Computed values

Formula	Case	Theory	Remark	Zn-O bond length (min) [Å]	Maximum Zn–O bond length [Å]	Substrate–adsorbate bond distance d(Zn–N) [Å]
bare, unpassivated amorphous InGaZnO₄	surface Zn atom (bonded to 3 O, and to N of the adsorbate; 1.5 Å below the adsorbate-free surface's top heavy atom; one of 2 alike) beside intact adsorbed SiMe2(NMe2)2, 0.86 nm⁻² coverage	r2SCAN+rVV10	one small patch, and a learned potential made the glass	1.91	2.01	2.13